First-principles data

When tricarbonyl(trimethylenemethane)ruthenium adsorbed on a full inhibitor layer of butanethiol (bound by BuSH + F* → C4H9S* + HF; 4.2 per nm²), less one molecule per cell, on amorphous HfO2 with 6.7 F per nm² (1.19 nm² cell) is calculated with HSE06-D3(BJ)//r2SCAN+rVV10 (remark: not checked against measurements; one patch of a glass that a learned potential made; the slab has a lower form), the non-dissociative adsorption energy (negative if bound) is -0.77 eV.
We ran optB88-vdW//r2SCAN+rVV10 on tricarbonyl(cycloheptatriene)molybdenum adsorbed on a full inhibitor layer of aniline (bound by aniline → C6H6N* + ½ H2; 2.7 per nm²), less one molecule per cell, on W(110) (clean surface) (1.48 nm² cell) (remark: not checked against measurements) and found that its non-dissociative adsorption energy (negative if bound) is -1.14 eV.
When dicobalt hexacarbonyl tert-butylacetylene adsorbed on bare TiN(100) surface (1.16 nm² cell) is calculated with r2SCAN+rVV10 (remark: not checked against measurements; the adsorbed molecule has a nearly broken bond), the non-dissociative adsorption energy (negative if bound) is -2.86 eV.
When HfCl4 adsorbed on a full inhibitor layer of octylphosphonic acid (bound by OctPO3H2 + OH* → PC8H18O3* + H2O; 4.1 per nm²) on amorphous SiO₂ with 4.1 OH/nm² (1.45 nm² cell) is calculated with rev-vdW-DF2//r2SCAN+rVV10 (remark: not checked against measurements; one patch of a glass that a learned potential made; the slab has a lower form), the non-dissociative adsorption energy (negative if bound) is -0.43 eV.
We ran r2SCAN+rVV10 on MoO2Cl2 adsorbed on a full inhibitor layer of acetic acid (bound by AcOH → C2H3O2* + ½ H2; 6.7 per nm²), less one molecule per cell, on Cu(111) (clean surface) (1.48 nm² cell) (remark: not checked against measurements; a small barrier may precede the bound state; the inhibitors move aside, over an unknown barrier) and found that its non-dissociative adsorption energy (negative if bound) is -1.79 eV.